{"formula": "Al₇BN₈", "sg": "Cm", "case": "sodium interstitial (Naᵢ), an ordered alloy", "xc": "HSE06", "remark": "this charge state isn't settled", "distance from the Na atom to its nearest neighbour, B (charge -1) [Å]": 2.04}